Computed values

Compound & Symmetry & System & Theory & Remark & Sc Bader charge averaged over 4 atoms located 2.2 Å from the center of the defect [e] & Bader charge on a single O atom at 2.6 Å from the defect centre [e] & O Bader charge averaged over 3 atoms located 2.7 Å from the center of the defect [e] & Bader charge on a single O atom at 2.8 Å from the defect centre [e] & O Bader charge averaged over 4 atoms located 3.2 Å from the center of the defect [e] & O Bader charge averaged over 2 atoms located 3.4 Å from the center of the defect [e] \\
\hline
cubic Sc2O3 & Ia-3 & vacancy of O next to interstitial H, charge +1 & DFT (r2SCAN) & the H fills the vacancy & 2.04 & -1.39 & -1.39 & -1.39 & -1.38 & -1.38 \\